Calculated properties

At the RPBE//r²SCAN+rVV10 level, the etch step (*O)2SiF2 + COF2(g) → (*O)SiF3 + *OCOF (COF2 breaking the Si-O back bond; once the site has reacted with 1 HF) on a-SiO2 surface with OH coverage of 4.1 nm⁻² (Si site, starting coordination 2 F (1.57, 1.58 Å) + 2 O (1.59, 1.61 Å), rupture of the 1.61 Å bond, lateral cell area 1.45 nm²) (remark: not checked against measurements; one patch of a glass that a learned potential made; one site of one small amorphous model; the surface is metastable, as it has a lower form) shows an adsorption energy before reaction (negative if bound) of -0.06 eV, a reaction energy (from the separated reactants to the product) of -0.10 eV and a reaction energy (from the separated reactants to the product, at the best site found) of -0.31 eV. According to ωB97M-V//r²SCAN+rVV10, the reaction SiCl2(g) + Cl* → SiCl3* (insertion in a surface bond) at a surface Si atom on Si(001)-(2×1)-Cl surface with the in-plane lattice strained −3.0% from its unstrained value (2.22 nm² supercell) (remark: not checked against measurements) has an adsorption energy before reaction (negative if bound) of -0.32 eV and a reaction energy (from the separated reactants to the product) of -1.26 eV. According to rev-vdW-DF2//r²SCAN+rVV10, the reaction SiCl2(g) → SiCl2* (addition to dangling bonds; the Si atom bridges the two sites) at the two atoms of one dimer (bare Ge and bare Ge) on otherwise Cl-terminated Si(001)-(2×1) (2.36 nm² supercell) (remark: not checked against measurements; one of the step's bonds has already formed) has an adsorption energy before reaction (negative if bound) of -1.19 eV.